DFT results

Ca3 In9 Pd2 (Immm) by DFT (r2SCAN) -> atomic volume 23.9 Å³ per atom
Ni2Pd (I4/mmm) by DFT (r2SCAN) -> atomic volume 12.1 Å³ per atom
Ag1 K2 Se6 U2 (C2/m) by r2SCAN+rVV10 -> atomic volume 30.4 Å³ per atom
B2 O6 Sr2 Zn1 (C2/m) by DFT (r2SCAN) -> atomic volume 11.4 Å³ per atom
KCu2InCl8 (P-1) by r2SCAN+rVV10 -> atomic volume 26.8 Å³ per atom
Cr1 Ga1 Mn1 Pt1 (F-43m) by DFT (r2SCAN) -> atomic volume 14.4 Å³ per atom
Pr1 Sn1 Zn1 (P6_3/mmc) by DFT (r2SCAN) -> atomic volume 25.3 Å³ per atom
SrZn2InGa (I4mm) by DFT (r2SCAN) -> atomic volume 22.1 Å³ per atom
O6 Pa1 Sr2 Tb1 (P2_1/c) by DFT (r2SCAN) -> atomic volume 15.7 Å³ per atom
C2 Ge1 V4 Zn1 (P-6m2) by DFT (r2SCAN) -> atomic volume 11.8 Å³ per atom
CaMn2Cm2Ti2O12 (P1) by r2SCAN+U -> atomic volume 11.4 Å³ per atom
Sr3Sb4 (Fdd2) by r2SCAN+rVV10 -> atomic volume 34.5 Å³ per atom